Computed values

hexagonal Ti$_{2}$GeN (P6$_{3}$/mmc), (20$\bar{2}$1) face; r²SCAN; surface energy σ 1.63 J/m^2